First-principles data

Q: What does DFT-PBE give for neutral V(Cu) (next to 2 Ag, 7 Al and 3 Cu) in Ag1 Al5 Cu4 (Cm, No. 8) (30-atom cell, from the pure elements) (remark: doubtful: it includes the strain energy of another functional's geometry)?
A: The defect formation energy is 0.76 eV.

Task: estimate the DFT-PBE result for neutral Li(i) in Mg2 O7 Zn5 (R3m, No. 160) (42-atom cell, from the pure elements).
Answer: defect formation energy -0.43 eV

Q: What does LAK give for neutral H(i) in wurtzite CuI (36-atom cell, I-rich) (remark: doubtful: it includes the strain energy of another functional's geometry)?
A: The defect formation energy is 1.27 eV.

Q: What does PET-MAD-S 1.6 (machine-learned potential) give for neutral V(In) (site 2 of 4) in As5 Ga1 In4 (Cm, No. 8) (30-atom cell, from the pure elements)?
A: The defect formation energy is 3.91 eV.

Q: What does DFT-PBE give for neutral V(O) (next to 4 Mg and 2 Zn) in Mg3 O4 Zn1 (Pm-3m, No. 221) (32-atom cell, from the pure elements) (remark: doubtful: it includes the strain energy of another functional's geometry)?
A: The defect formation energy is 5.62 eV.

Q: What does PBEsol+D3(BJ) give for a neutral Ga-on-P antisite (site 2 of 6) in Ga5AlP6 (P3m1) (36-atom cell, from the pure elements) (remark: doubtful: it includes the strain energy of another functional's geometry)?
A: The defect formation energy is 2.29 eV.

Task: estimate the DFT-PBE result for neutral V(Co) in B20 CoSi (P2_13, No. 198) (32-atom cell, Si-rich) (remark: doubtful: it includes the strain energy of another functional's geometry).
Answer: defect formation energy 0.25 eV

Task: estimate the PET-OMat-S (machine-learned potential) result for neutral V(Sb) (site 3 of 3) in Al6 As1 P2 Sb3 (Pmm2, No. 25) (48-atom cell, from the pure elements).
Answer: defect formation energy 2.58 eV

Q: What does PBE+D4 give for neutral Se(Ga) (site 4 of 4) in Ga4 Se1 Te3 (P3m1, No. 156) (under +2.25% of biaxial strain in the (0001) plane, 32-atom cell, from the pure elements) (remark: doubtful: it includes the strain energy of another functional's geometry)?
A: The defect formation energy is 1.51 eV.

Q: What does DFT-PBEsol give for neutral V(Mg) in Ge1 Mg1 N2 (P3m1, No. 156) (36-atom cell, from the pure elements)?
A: The defect formation energy is 6.23 eV.

Task: estimate the DFT-r2SCAN result for a neutral O interstitial in InSi2TaO8 (I-4m2) (36-atom cell, from the pure elements) (remark: doubtful: it includes the strain energy of another functional's geometry).
Answer: defect formation energy 2.33 eV

Q: What does revPBE+D3(BJ) give for neutral V(Te) in Se5 Te1 (P1, No. 1) (30-atom cell, Te-rich) (remark: doubtful: it includes the strain energy of another functional's geometry)?
A: The defect formation energy is 1.72 eV.